Simulation summary

Formula; System; Theory; Remark; Harmonic frequency ω of the band's lowest-frequency mode [1/cm]; Highest harmonic normal-mode frequency within the band [1/cm]
SiO2(101) (α-cristobalite, 4.9 single silanols/nm²); "band of the rock of CH3 bonded to N (the highest in wavenumber of 3 such; 3 modes per cell) at the reacting site after the step Zr-O-H* + Hf(NMe2)4 → Zr-O-Hf(NMe2)3* + HNMe2 (earlier: ZrCl4 binds at O-H and loses Cl as HCl, then H2O replaces the grafted group's Cl with OH, releasing HCl (three times)), slab model with a cell area of 1.6 nm²"; r2SCAN+rVV10; "such values missed their lab check in r2SCAN+rVV10; the product may have lower forms"; 1253; 1282